At the DFT-HSE06 level, BaZnPb2 (#139) (uniaxial strain ∥ [110]: +1.5%) shows a density of states N(E) averaged over approximately EF ± 0.2 eV of 0.441 states/eV per atom.
At the DFT-PBEsol level, YGe2 (#141) (ε_biax = +2% in the (001) plane, all other strains zero) shows a density of states N(E) averaged over approximately EF ± 0.2 eV of 0.341 states/eV per atom, an E(ε) − E(0) of 9.390 meV per atom and an avg. in-plane stress (+ = tension) of 3.362 GPa.
At the DFT-PBEsol level, ZrSi3CGe3 (P3m1) shows a density of states N(E) averaged over approximately EF ± 0.2 eV of 0.082 states/eV per atom.
At the DFT-PBEsol level, ScIrFeB2 (I-4m2) shows a density of states N(E) averaged over approximately EF ± 0.2 eV of 0.755 states/eV per atom, a spin polarization P close to the Fermi level of -37.87 % and a maximum atom-resolved spin moment of 1.163 μB.
At the AM05 level, WVPd4 (P4/mmm) shows a density of states N(E) averaged over approximately EF ± 0.2 eV of 0.915 states/eV per atom.
At the DFT-PBEsol level, Nb5Se4 (I4/m) (+1% biaxial strain in the (110) plane) shows a density of states N(E) averaged over approximately EF ± 0.2 eV of 0.554 states/eV per atom, an E(ε) − E(0) of 2.619 meV per atom and an avg. in-plane stress (+ = tension) of 2.185 GPa.
At the HISS level, Ag3Cu (Pmmn) shows a density of states N(E) averaged over approximately EF ± 0.2 eV of 0.231 states/eV per atom.
According to DFT (LDA), Co3PtAl4 (#47) (at the lattice parameters of Ru3PtAl4) has a density of states N(E) averaged over approximately EF ± 0.2 eV of 0.560 states/eV per atom, a spin polarization P close to the Fermi level of 37.26 % and a maximum atom-resolved spin moment of 0.474 μB.
According to optB88-vdW, CoAlF6 (R-3) has a density of states N(E) averaged over approximately EF ± 0.2 eV of 0.849 states/eV per atom, a spin polarization P close to the Fermi level of -100 % and a maximum atom-resolved spin moment of 3.115 μB.
At the N12 level, RuPt4NiSi4 (Amm2) (+0.5% uniaxial strain along [100]) shows a density of states N(E) averaged over approximately EF ± 0.2 eV of 0.479 states/eV per atom.
According to DFT-HSE06, Sr2Fe2BiAsN (#8) has a density of states N(E) averaged over approximately EF ± 0.2 eV of 0.138 states/eV per atom, a spin polarization P close to the Fermi level of 25.15 % and a maximum atom-resolved spin moment of 2.931 μB.
At the WC level, Mn2FePtPd2 (P4mm) (remark: not the ground state) shows a density of states N(E) averaged over approximately EF ± 0.2 eV of 0.621 states/eV per atom, a spin polarization P close to the Fermi level of -42.88 % and a maximum atom-resolved spin moment of 3.644 μB.
At the WC level, Mg2Cu (P-3m1) shows a density of states N(E) averaged over approximately EF ± 0.2 eV of 0.349 states/eV per atom.
At the OFR2 level, WTa2VC3 (#160) shows a density of states N(E) averaged over approximately EF ± 0.2 eV of 0.424 states/eV per atom.
According to r²SCAN+rVV10, TiSnPtSe6 (#156) (uniaxial strain ∥ [1-100]: +2%) has a density of states N(E) averaged over approximately EF ± 0.2 eV of 0.164 states/eV per atom.
According to DFT-r2SCAN, L10 VRh (under +3.38% shear between [110] and [001]) has a density of states N(E) averaged over approximately EF ± 0.2 eV of 1.040 states/eV per atom, a Fermi-surface average of vF of 4.523 10⁵ m/s, an E(ε) − E(0) of 6.217 meV per atom and a shear stress τ of 4.232 GPa.
At the DFT-r2SCAN level, Cu2NiSn (#160) (P = 2.5 GPa) shows a density of states N(E) averaged over approximately EF ± 0.2 eV of 0.395 states/eV per atom.
According to TASK, HfTi2C (#65) has a density of states N(E) averaged over approximately EF ± 0.2 eV of 0.633 states/eV per atom and a Fermi-surface average of vF of 3.412 10⁵ m/s.
At the DFT-PBEsol level, Pd6BiAs (#166) (uniaxial strain ∥ [0001]: -0.75%) shows a density of states N(E) averaged over approximately EF ± 0.2 eV of 0.598 states/eV per atom, an E(ε) − E(0) of 0.465 meV per atom and a uniaxial normal stress (compression negative) of -1.395 GPa.
According to DFT-HSE06, Ti2Fe3Al (#123) (uniaxial strain ∥ [001]: +1%) has a density of states N(E) averaged over approximately EF ± 0.2 eV of 0.349 states/eV per atom.
At the r²SCAN+D3(BJ) level, CrCl6 (#162) shows a density of states N(E) averaged over approximately EF ± 0.2 eV of 0.853 states/eV per atom and a maximum atom-resolved spin moment of 2.278 μB.
At the DFT-HSE06 level, CsCl-type RuGa (biaxially strained by +1.5% in the (001) plane) shows a density of states N(E) averaged over approximately EF ± 0.2 eV of 0.503 states/eV per atom, a Fermi-surface average of vF of 9.120 10⁵ m/s, an E(ε) − E(0) of 3.317 meV per atom and an avg. in-plane stress (+ = tension) of 4.912 GPa.
At the HSEsol level, Y2Co5Sb2 (#123) shows a density of states N(E) averaged over approximately EF ± 0.2 eV of 0.281 states/eV per atom, a spin polarization P close to the Fermi level of 13.13 % and a maximum atom-resolved spin moment of 2.153 μB.
According to DFT-PBEsol, AuGaSe2 (#12) (at the lattice parameters of AuAlSe2) has a density of states N(E) averaged over approximately EF ± 0.2 eV of 0.064 states/eV per atom.